Within r²SCAN+rVV10, NH₂/NH₃-terminated AlN(0001) (3:1, one ligand on every top Al) after NH₂-to-Cl exchange at 3.0 sites/nm² (in-plane supercell area: 1.00 nm2) (remark: from a provisional projection; the polar slab has an unscreened field) is found to have a mean ICOHP of the intact back bonds to N before the modification (surface Al bonded to 1 Cl of the added atoms) of -5.56 eV and a mean ICOHP of the intact back bonds to N after the modification (surface Al bonded to 1 Cl of the added atoms) of -5.67 eV.
initially bare GaN(101̄0) with 4.1 N per nm² removed and 3 Cl put in place of each (in-plane supercell area: 0.99 nm2) was studied in r²SCAN+rVV10 (remark: a rebuilt layer, which a real surface needn't reach; from a provisional projection), where its mean ICOHP of the intact back bonds to N before the modification (surface Ga bonded to 1 Cl of the added atoms) equals -5.92 eV and its mean ICOHP of the intact back bonds to N after the modification (surface Ga bonded to 1 Cl of the added atoms) equals -5.98 eV.
β-Si₃N₄(0001) carrying NH₂ at 6.0 per nm² and NH at 6.0 per nm², with 2.0 NH₂ per nm² converted to Br (in-plane supercell area: 1.50 nm2) was studied in r²SCAN+rVV10 (remark: from a provisional projection), where its mean ICOHP of the intact back bonds to N before the modification (surface Si bonded to 1 Br of the added atoms) equals -8.21 eV and its mean ICOHP of the intact back bonds to N after the modification (surface Si bonded to 1 Br of the added atoms) equals -8.29 eV.